Calculated properties

1. orthorhombic SrLa3Ni2N4 (strontium lanthanum nickel nitride) in #38: PBEsol calculated density 6.75 g/cc, E_compound − E_competing phases 30 meV atom⁻¹, DOS at the Fermi level 0.65 per eV per atom
2. orthorhombic Ni2MoS5 (nickel molybdenum sulfide) in #31: r2SCAN+rVV10 calculated density 4.82 g/cc, E_compound − E_competing phases 81 meV atom⁻¹, cohesive energy Ec 4.50 eV/atom, DOS at the Fermi level 0.17 per eV per atom
3. orthorhombic Fe3O4 (iron oxide) in #51: r2SCAN+U calculated density 4.99 g/cc, E_compound − E_competing phases 42 meV atom⁻¹ [experimental value: Fe3O4 (magnetite, Fd-3m): density 5.175 g/cm³]
4. cubic KCo3Os4O12 (potassium cobalt osmium oxide) in #204: r2SCAN calculated density 9.28 g/cc, E_compound − E_competing phases 120 meV atom⁻¹, cohesive energy Ec 5.21 eV/atom, DOS at the Fermi level 0.21 per eV per atom
5. orthorhombic Hf2Se5 (hafnium selenide) in #25: r2SCAN+rVV10 calculated density 6.87 g/cc, E_compound − E_competing phases 92 meV atom⁻¹, cohesive energy Ec 5.08 eV/atom
6. orthorhombic TiCa3OS4 in #63: r2SCAN calculated density 2.70 g/cc, E_compound − E_competing phases 89 meV atom⁻¹, cohesive energy Ec 5.20 eV/atom, DOS at the Fermi level 0.06 per eV per atom
7. FeNi3Al2 in P-3m1: r2SCAN calculated density 6.80 g/cc, E_compound − E_competing phases 25 meV atom⁻¹, cohesive energy Ec 4.77 eV/atom, DOS at the Fermi level 0.62 per eV per atom
8. hexagonal Mg2Sc2O5 (magnesium scandium oxide) in #194: r2SCAN calculated density 3.31 g/cc, E_compound − E_competing phases 130 meV atom⁻¹, cohesive energy Ec 6.19 eV/atom
9. CoSn3 in I41/acd: r2SCAN calculated density 8.19 g/cc, E_compound − E_competing phases 91 meV atom⁻¹, cohesive energy Ec 3.54 eV/atom, DOS at the Fermi level 0.31 per eV per atom
10. LiY2O3 in Cmmm: r2SCAN calculated density 5.11 g/cc, E_compound − E_competing phases 160 meV atom⁻¹, cohesive energy Ec 6.12 eV/atom, DOS at the Fermi level 0.20 per eV per atom
11. cubic Sr4TiV3O12 (strontium titanium vanadium oxide) in #229: r2SCAN calculated density 5.38 g/cc, E_compound − E_competing phases 0 meV atom⁻¹, cohesive energy Ec 6.14 eV/atom
12. NiAl3SiN5 in P-421m: r2SCAN calculated density 3.93 g/cc, E_compound − E_competing phases 55 meV atom⁻¹, cohesive energy Ec 5.63 eV/atom
13. trigonal Nd-Hf-Al compound NdHfAl2 in #164: r2SCAN calculated density 7.15 g/cc, E_compound − E_competing phases 50 meV atom⁻¹, DOS at the Fermi level 0.74 per eV per atom
14. triclinic Sc2TaS5 (scandium tantalum sulfide) in #2: r2SCAN+rVV10 calculated density 4.27 g/cc, E_compound − E_competing phases 90 meV atom⁻¹, cohesive energy Ec 5.77 eV/atom, DOS at the Fermi level 0.25 per eV per atom
15. Bi2IrO5 in Pc: r2SCAN+rVV10 calculated density 10.39 g/cc, E_compound − E_competing phases 91 meV atom⁻¹, cohesive energy Ec 4.50 eV/atom
16. rhombohedral Li3NbO3 (lithium niobium oxide) in #148: r2SCAN calculated density 4.08 g/cc, E_compound − E_competing phases 166 meV atom⁻¹, cohesive energy Ec 4.99 eV/atom
17. triclinic Bi2SnO4 (bismuth tin oxide) in #2: r2SCAN+rVV10 calculated density 8.22 g/cc, E_compound − E_competing phases 72 meV atom⁻¹, cohesive energy Ec 4.28 eV/atom
18. orthorhombic AlNbO4 (aluminum niobium oxide) in #60: r2SCAN calculated density 5.07 g/cc, E_compound − E_competing phases 17 meV atom⁻¹, cohesive energy Ec 6.64 eV/atom
19. monoclinic Pt2SnVSe6 (platinum tin vanadium selenide) in #6: r2SCAN+rVV10 calculated density 7.92 g/cc, E_compound − E_competing phases 73 meV atom⁻¹, cohesive energy Ec 4.24 eV/atom, DOS at the Fermi level 0.23 per eV per atom
20. In2V2Te5 in P63/mmc: r2SCAN+rVV10 calculated density 5.89 g/cc, E_compound − E_competing phases 3 meV atom⁻¹, cohesive energy Ec 3.59 eV/atom
21. Au2IrO3 in P2: r2SCAN calculated density 13.05 g/cc, E_compound − E_competing phases 60 meV atom⁻¹, cohesive energy Ec 4.20 eV/atom, DOS at the Fermi level 0.38 per eV per atom
22. orthorhombic Sr2RhO5 (strontium rhodium oxide) in #33: r2SCAN calculated density 5.56 g/cc, E_compound − E_competing phases 7 meV atom⁻¹, cohesive energy Ec 4.84 eV/atom
23. orthorhombic Cu3MoO3 (copper molybdenum oxide) in #51: r2SCAN calculated density 6.21 g/cc, E_compound − E_competing phases 49 meV atom⁻¹, cohesive energy Ec 4.83 eV/atom, DOS at the Fermi level 0.19 per eV per atom
24. orthorhombic NiPd2F6 (nickel palladium fluoride) in #61: r2SCAN+U calculated density 6.06 g/cc, E_compound − E_competing phases 19 meV atom⁻¹